Simulation summary

We ran r2SCAN on F diffusion along the Σ3 (111)[1-10] symmetric tilt grain boundary in bcc Mo (remark: this method missed its lab check) and found that its ΔE_sub of F relative to the most stable F state there is 0.26 eV and its ΔE(F_i) relative to the most stable F state there is 0.00 eV.